First-principles data

reduced-density amorphous InGaZnO$_{4}$ (ρ = 5.53 g cm⁻³), O atom (bonded to 1 In and 2 Ga; 3.32 Å from the defect) at interstitial H (charge +1; as a hydroxyl; nearest metals Ga at 2.3 Å, In at 2.8 Å, In at 2.9 Å, In at 3.2 Å and In at 3.3 Å)
functional: r2SCAN meta-GGA
remark: not checked against measurements; a learned potential made the glass; without the cell's charged background, about 0.2 eV higher per unit of positive charge; with the core hole its sign may differ
initial-state O 1s binding energy relative to the average for oxygen in the defect-free film: -0.11 eV
ΔE$_{B}$(O 1s, initial state) with respect to the same site in the defect-free cell: -0.11 eV